First-principles data

With r2SCAN-L, we obtain for Pd2CuIn (P4/mmm, No. 123) (remark: doubtful: it includes the strain energy of another functional's geometry) an enthalpy of formation of -0.4 eV atom⁻¹. With HSE06, we obtain for WSi5C6 (P3m1, No. 156) (remark: doubtful: it includes the strain energy of another functional's geometry) an enthalpy of formation of -0.1 eV atom⁻¹. Calculations on SnBiSe3 (R-3, No. 148) with PET-OMat-S+D3(BJ) (machine-learned potential) yield an enthalpy of formation of -0.3 eV atom⁻¹. Calculations on ZnTaNO2 (I4/mcm, No. 140) with r2SCAN yield an enthalpy of formation of -1.6 eV atom⁻¹. With PBEsol, we obtain for Ti2WAl (P4/mmm) an enthalpy of formation of -0.3 eV atom⁻¹. With PET-MAD-S 1.6 (machine-learned potential), we obtain for Cu3Al5 (P2/m, No. 10) an enthalpy of formation of -0.1 eV atom⁻¹. With PBEsol, we obtain for Er2SbSe (R-3m, No. 166) an enthalpy of formation of -1.6 eV atom⁻¹. Calculations on Mg4CuGa (I422, No. 97) with r2SCAN+SOC yield an enthalpy of formation of -0.1 eV atom⁻¹. With vdW-DF3-opt1, we obtain for Pd2AuZn3 (P4/mmm, No. 123) an enthalpy of formation of -0.4 eV atom⁻¹. With PBEsol, we obtain for WPtHg (P4/nmm, No. 129) an enthalpy of formation of -0.1 eV atom⁻¹. Calculations on BaMgSe2 (Cmcm, No. 63) with LDA yield an enthalpy of formation of -1.8 eV atom⁻¹. With HSE06, we obtain for HfZr2 (P-6m2, No. 187) an enthalpy of formation of 0.0 eV atom⁻¹. Calculations on NbMo2CN2 (Amm2, No. 38) with SevenNet-0 (machine-learned potential) yield an enthalpy of formation of -0.5 eV atom⁻¹. Calculations on HfVGe2 (Imm2, No. 44) with HSE06 (remark: doubtful: it relaxed to a cell whose proportions differ from the given one's by over 8%) yield an enthalpy of formation of -0.2 eV atom⁻¹. With HSE06, we obtain for Na2PbCl6 (sodium hexachloroplumbate(IV)) (P-3m1, No. 164) an enthalpy of formation of -1.2 eV atom⁻¹. With HSE06, we obtain for tetragonal LiYO2 (I41/amd) an enthalpy of formation of -3.0 eV atom⁻¹. Calculations on Al2AsSb (P-4m2) with HSE06 yield an enthalpy of formation of -0.4 eV atom⁻¹. Calculations on Pt2AuIn (P4/mmm) with optB86b-vdW yield an enthalpy of formation of -0.3 eV atom⁻¹. With r2SCAN, we obtain for Ir2B (P6_3/mmc, No. 194) an enthalpy of formation of -0.2 eV atom⁻¹. Calculations on NaAg2GaCl6 (R3, No. 146) with r2SCAN yield an enthalpy of formation of -1.2 eV atom⁻¹. With LDA, we obtain for La2AsSe (P4/mmm, No. 123) an enthalpy of formation of -1.9 eV atom⁻¹. Calculations on K3Ag3BiP (R3m) with vdW-DF3-opt2 yield an enthalpy of formation of -0.3 eV atom⁻¹. With LDA, we obtain for Cs4H4TeS3 (Cm, No. 8) (remark: doubtful: it includes the strain energy of another functional's geometry) an enthalpy of formation of -0.7 eV atom⁻¹. Calculations on Ru5Ni (P-6m2, No. 187) with r2SCAN+rVV10 yield an enthalpy of formation of 0.1 eV atom⁻¹. Calculations on KLaSeTe (R3m, No. 160) with RPA@r2SCAN yield an enthalpy of formation of -1.8 eV atom⁻¹. With rev-vdW-DF2, we obtain for Sc2InGaN4 (R3m) an enthalpy of formation of -1.1 eV atom⁻¹. With vdW-DF3-opt2, we obtain for GeIn2S2Te2 (R3m, No. 160) an enthalpy of formation of -0.4 eV atom⁻¹. Calculations on Ti2PtNiGe2 (R3m, No. 160) with AM05 (remark: doubtful: it includes the strain energy of another functional's geometry) yield an enthalpy of formation of -0.8 eV atom⁻¹. Calculations on MgScZr2C (P4/mmm, No. 123) with LDA yield an enthalpy of formation of -0.4 eV atom⁻¹. Calculations on Hg4Zn3Se2Te5 (R3m, No. 160) with PET-OMAD-S (machine-learned potential) yield an enthalpy of formation of -0.3 eV atom⁻¹. Calculations on ScHfCu2 (I4/mmm, No. 139) with vdW-DF3-opt2 yield an enthalpy of formation of -0.2 eV atom⁻¹. Calculations on LaYGa2Al2 (P-3m1) with PET-OMat-S (machine-learned potential) yield an enthalpy of formation of -0.6 eV atom⁻¹.